Compound; Case; Theory; Remark; Surface reaction energy ΔE, each adsorbate in its own cell [eV]
oxygen-assisted activation H2* + O* → OH* + H* on Mo(110) precovered with 10.7 O per nm²; simulation cell of 1.12 nm² in the surface plane; optB88-vdW//rev-vdW-DF2; "not checked against measurements; the layer rearranges into a lower form than its reference; the layer has a lower arrangement that the search missed"; -0.19